DFT results

With HSE06, we obtain for W6SiAs [Pm-3] a formation energy of 0.18 eV/atom.

With r2SCAN, we obtain for cubic perovskite strontium ferrate(IV) a density of states within about 0.4 eV of the Fermi level of 0.162 states/eV per atom, a spin polarisation near the Fermi level of 11.54 % and a largest spin moment on one atom of 3.309 μB. When SrFeO3 (Pm-3m) is measured, the ordered moment is 2.7 μB (cubic perovskite, for Fe, spiral order, near-stoichiometric oxygen).

With PBEsol, we obtain for Zn2GeSiSb4 [I-4] a formation energy of 0.04 eV/atom.

Calculations on ZrZn2 [P6_3/mmc] with r2SCAN yield a density of 7.304 g/cm³, a mean distance to the nearest neighbour of 2.689 Å, a lattice constant a of 4.564 Å, a lattice constant c of 5.596 Å and a mean distance from the Zr site to its 14 nearest neighbours of 3.066 Å. Experiment gives ZrZn2 (cubic, Fd-3m) a density of 7.16 g/cm³.

Calculations on Pd3Pt5Ag [Imm2] with SevenNet-l3i5 (machine-learned potential) yield a shear modulus (Hill average) of 49.63 GPa, a Young's modulus (Hill average) of 137.3 GPa, a highest zone-centre vibration of the computed cell of 167.2 cm⁻¹, an energy of mixing from Pt8Ag and Pd8Ag in the I4/mmm structure of -23.75 meV/atom, a Poisson's ratio (Hill average) of 0.383 and a longitudinal speed of sound in a polycrystal of 4.005 km/s.

Calculations on LaCuSn [P63mc] (on the lattice of LaAuSn) with HSE06 yield a lowest optical phonon at the zone centre (negative if imaginary) of 62.91 cm⁻¹.

Calculations on Pb2MgS3 [P-3m1] (cell parameters taken from Pb2CdS3) with DD-r2SCANH yield a computed band gap of 1.40 eV.

With PBEsol, we obtain for ScSbO4 [C2/m] a lowest optical phonon at the zone centre (negative if imaginary) of 99.93 cm⁻¹, a mean electronic relative permittivity of 4.007 and a long-wavelength refractive index (mean over directions) of 2.002.

Calculations on BaCaN4 [C2] with TPSS yield a density of states within about 0.4 eV of the Fermi level of 0.472 states/eV per atom.

Calculations on Ni2AgCuIn2 [P3m1] (under biaxial strain of -3% in the (11-20) plane) with AM05 yield a density of states within about 0.2 eV of the Fermi level of 0.471 states/eV per atom.

Calculations on Rb3CuI2 [Immm] with PET-MAD-S 1.6 (machine-learned potential) yield a formation energy of -1.01 eV/atom.

With PBEsol+U+SOC, we obtain for Nd3SrN [Pm-3m] a density of states within about 0.2 eV of the Fermi level of 1.154 states/eV per atom, a largest spin moment on one atom of 2.977 μB and a largest orbital moment on one atom, in size of 3.809 μB.